DFT results

We ran r²SCAN on a beryllium-on-boron substitution in hexagonal boron nitride (at the experimental lattice parameters, charge state -1) (remark: such values missed their lab check, which had only other elements) and found that its mean initial-state B 1s binding energy shift of 6 atoms at 2.5 Å from the defect centre, relative to the pristine crystal is -1.42 eV and its initial-state ΔBE(B 1s) vs. defect-free crystal (single atom at r = 3.6 Å from defect center) is -0.51 eV.